Calculated properties

At the HSE06 level, La on Hf's site next to Ta on Hf's site in monoclinic HfO2 (space group P21/c) (charge -1, spin 1/2, about C1 symmetry, nucleus: Ta with 7 O at 1.98 to 2.25 Å, part of the defect and with the most spin) (remark: transition-metal guests' couplings missed their lab check; much of the isotropic part may be the PAW potential's error; the PAW potential made test molecules' isotropic parts too large; the orbital term is left out, and may be large; the isotropic part lacks core polarization; in a test radical the isotropic part was over 25% off the all-electron value) shows a principal ¹⁸¹Ta hyperfine value (smallest in size) of -344 MHz, a principal ¹⁸¹Ta hyperfine value (middle in size) of -430 MHz and a principal ¹⁸¹Ta hyperfine value (largest in size) of -599 MHz.